DFT results

When YCuF₄ [I4₁/a] is calculated with HSE06 hybrid DFT, the computed E_g is 3.3 eV.
We ran HSE06+D3 on MgCd2ZnTe4 [I-4] and found that its computed E_g is 2.3 eV.
When Lu₂WO₆ [P4₂/mnm] is calculated with HSE06 hybrid DFT, the computed E_g is 4.2 eV.
We ran HSE06 hybrid DFT on BeHfN₂ [P3m1] and found that its computed E_g is 3.1 eV.
We ran r2SCAN meta-GGA on Li₈Ag₃₁AuF₄₀ [P1] and found that its computed E_g is 0.7 eV.
When CuZn₂AlS₄ [I-42m] is calculated with HSE06 hybrid DFT, the computed E_g is 3.1 eV.
We ran r²SCANh on MgCdAuI₅ [C2/m] and found that its computed E_g is 2.8 eV.
We ran HSE06 hybrid DFT on BeZn2Si3As6 [I-42d] and found that its computed E_g is 1.7 eV.